Computed values

Formula & Space group & System & Functional & Result \\
\hline
In3Te2 & R-3m & (11-20) surface, 6.5 Å film & HSE06 & near-Fermi-level density of states (DOS, window half-width ≈ 0.2 eV) 0.207 states/eV per atom \\
La$_{2}$Pd$_{6}$B & R-3m, rhombohedral & (0001) face, slab thickness = 10.3 Å & PBEsol & near-Fermi-level density of states (DOS, window half-width ≈ 0.2 eV) 0.320 states/eV per atom \\
ScIrCoSn & F-43m, cubic & (110) face, slab thickness = 6.7 Å & HSE06 & near-Fermi-level density of states (DOS, window half-width ≈ 0.2 eV) 0.296 states/eV per atom; spin polarisation of the electronic states near the Fermi level 40.38 %; maximum site-projected spin moment 1.768 μB \\
HfRhAl & Pnma, orthorhombic & (001) face, slab thickness = 11.2 Å & rev-vdW-DF2 & near-Fermi-level density of states (DOS, window half-width ≈ 0.2 eV) 0.565 states/eV per atom \\